Simulation summary

With a mean-field microkinetic model on rev-vdW-DF2 (worse than guessing on published processes), we obtain for thermal ALD of Ni on Ni(111) from Ni(tmeda)Cl2, then H2 (doses: 10 Pa for 2 s then 100 Pa for 10 s, with 5 s purges, tmeda: tetramethylethylenediamine) (remark: this model missed its lab check; the model has no sink for the precursor's carbon, so any that stays limits growth) an onset temperature of the ALD window in a scan from 50 to 400 °C of 175 °C.
With a mean-field microkinetic model on optB88-vdW//rev-vdW-DF2 (worse than guessing on published processes), we obtain for Ir thermal ALD on Ir(211) with Ir(C2H4)2(acac) as precursor and O2 as co-reactant (doses: 10 Pa for 2 s then 100 Pa for 10 s, with 5 s purges, acac: acetylacetonate) (remark: this model missed its lab check; every site acts as a step edge in the model; the model has no sink for the precursor's carbon, so any that stays limits growth; crowding rests on a rough rule) an onset temperature of the ALD window in a scan from 50 to 400 °C of 225 °C.
Calculations on thermal ALD of Co on Co(0001) from Co(EtCp)2, then O2, then CH3OH (doses: 10 Pa for 2 s then 100 Pa for 10 s then 100 Pa for 10 s, with 5 s purges) with a mean-field microkinetic model on optB88-vdW//rev-vdW-DF2 (worse than guessing on published processes) (remark: this model missed its lab check; the model has no sink for the precursor's carbon, so any that stays limits growth; saturation is unsure, as dense layers rebuild the surface) yield an onset temperature of the ALD window in a scan from 50 to 400 °C of 175 °C.